DFT results

With DFT (r2SCAN), we obtain for Rh2TiIn in C2/m a net magnetic moment μ of 0.00 μB/atom.

Calculations on Mn$_3$Cu$_2$O$_8$ in C2/m with r2SCAN+U (remark: the magnetic order is undecided) yield a net magnetic moment μ of 0.00 μB/atom.

With r2SCAN+rVV10, we obtain for Ga$_2$CuLi$_4$SbS$_8$ in P$\bar{4}$2m a net magnetic moment μ of 0.00 μB/atom.

With r2SCAN+rVV10, we obtain for Ge$_3$As$_2$P in C2/m a net magnetic moment μ of 0.00 μB/atom.

Calculations on V$_2$TiGaN$_2$ in P3m1 with DFT (r2SCAN) yield a net magnetic moment μ of 0.00 μB/atom.

Calculations on Cu$_2$O$_3$ (copper(III) oxide) in Fdd2 with r2SCAN+U+rVV10 yield a net magnetic moment μ of 0.00 μB/atom.

Calculations on SO$_2$F$_2$ (sulfuryl fluoride) in Fmm2 with r2SCAN+rVV10 yield a net magnetic moment μ of 0.00 μB/atom.

Calculations on Ir$_{23}$Nd$_4$La$_6$ in R$\bar{3}$m with DFT (r2SCAN) (remark: 4f moments left out) yield a net magnetic moment μ of 0.00 μB/atom.